Within transition-state theory on optB88-vdW//r2SCAN+rVV10 (no better than guessing on published processes), the initial uptake of MoCl5 after the inhibitor acetylacetone (enol) (100 Pa; a layer with a one-molecule gap in each cell wherever it stays) on bare Pt(111) versus amorphous SiO2 with 4.1 OH per nm² (precursor at 10 Pa) (remark: r2SCAN+rVV10 missed its lab check on sticking probabilities; first steps on ideal surfaces, not a film's selectivity; one patch of a glass that a learned potential made; the limits are for a further step that takes 1 s or no time; the slab has a lower form; this approach missed its lab check on selectivity; uptake on Pt(111) may be too high; uptake on SiO2 may be too low) is found to have a lower estimate of log10 of the relative uptake rate, Pt(111) vs. SiO$_{2}$, at T = 400 °C of -0.7, a lower estimate of log10 of the relative uptake rate, Pt(111) vs. SiO$_{2}$, at T = 550 °C of -3.1, a maximum log10 ratio of uptake rates, Pt(111) over SiO$_{2}$, at 400 °C (upper bound) of 0.4 and a maximum log10 ratio of uptake rates, Pt(111) over SiO$_{2}$, at 550 °C (upper bound) of 1.0. An O atom (bonded to 1 In, 1 Ga and 1 Zn; 2.72 Å from the defect) at an O vacancy holding one H (charge -1; as H on metal; the missing O was bonded to 2 In and 2 Zn; nearest metals Zn at 2.0 Å, In at 2.1 Å, In at 2.3 Å, Zn at 2.4 Å and Ga at 2.7 Å) in amorphous 2:1:2 indium-gallium-zinc oxide was studied in LAK on r2SCAN geometries (remark: such values missed their lab check; a learned potential made the glass; it may ionize in a larger cell; metals trap two of the electrons, and in HSE06 such forms are almost never as stable as charge +1), where its ¹⁷O C_Q equals 5.18 MHz. Within r2SCAN+rVV10, a 5-atom Pd cluster on graphene (lowest heaped or upright form) is found to have a smallest Pd-Pd separation within the cluster of 2.50 Å, a shortest adsorbate–C(surface) distance of 2.15 Å, a sum of the Bader charges of the cluster atoms of 0.32 e, a μ$_{spin}$(cluster), Hirshfeld of 1.8 Bohr magnetons and an E$_{adh}$ (vs. isolated cluster at its as-adsorbed geometry, positive if bound) of 2.21 eV. Within HSE06 ΔSCF on r2SCAN+rVV10 geometries, a C atom (in C4H8O; bonded to 3 H and C) of reacted butanal (turned into C4H9O2 (with OH from the slab, on Si)) on α-cristobalite SiO$_{2}$(101) slab with single (Q3) silanols at a coverage of 4.9 nm⁻² (θ = 0.61 nm⁻²) (remark: its lab check passed, but had no case like this; other products may be lower) is found to have an E$_{B}$(C 1s) (adsorbate-free surface E$_{vac}$ = 0, calibrated to one experimental line) of 290.14 eV. the aqueous conversion of [Ga(C2H8N2)2(H2O)2]³⁺ (octahedral, singlet, ligand bound by 4 amine N) to [Ga(C2H9N2)2(OH)2(H2O)]³⁺ (trigonal bipyramidal, singlet, ligand bound by 2 amine N, protonated at amine N ×2) (balanced by liquid water; ligand, in any protonation state: ethylenediamine) was studied in ωB97M-V/SMD//B3LYP-D4 with no outer waters (remark: not checked against measurements), where its standard Gibbs free energy change at 25 °C equals 33.1 kJ mol⁻¹. Within r²SCAN, fluorine interstitial in low-density a-InGaZnO$_{4}$ with a density of 5.24 g cm⁻³ (site of a twofold-coordinated fluoride anion at charge -1, F–Ga and F–In distances of 2.00 and 2.13 Å respectively, Fermi energy at the conduction band edge, with respect to ½F$_{2}$) (remark: a learned potential made the glass; not checked against measurements; one site in one model) is found to have an energy of formation for charge state -1 of -3.50 eV. Lu$_{3}$Ni$_{7}$B$_{2}$ [P6$_{3}$/mmc] (r2SCAN-relaxed structure) was studied in HSE06 + Boltzmann transport with a constant mean free path (remark: not checked against measurements), where its three-axis average of the transverse orbital MR at a field-mean free path product of 100 T nm equals 1.6 %, its three-axis average of the transverse orbital MR at a field-mean free path product of 1000 T nm equals 46 %, its ordinary (orbital) longitudinal magnetoresistance averaged over three axes at a field–mean-free-path product of 100 T nm equals 0.67 % and its ordinary (orbital) longitudinal magnetoresistance averaged over three axes at a field–mean-free-path product of 1000 T nm equals 13 %. the gas-phase protolysis Cu(iPr-amd) + N2H4 → Cu(NH2NH) + HiPr-amd (HiPr-amd: N,N'-diisopropylacetamidine, iPr-amd: N,N'-diisopropylacetamidinate) was studied in ωB97M-V//ωB97X-D3(BJ), where its Eckart tunnelling factor κ at 100 °C for the highest TS equals 1, its Eckart tunnelling factor κ at 200 °C for the highest TS equals 1, its Eckart tunnelling factor κ at 300 °C for the highest TS equals 1 and its Eckart tunnelling factor κ at 400 °C for the highest TS equals 1.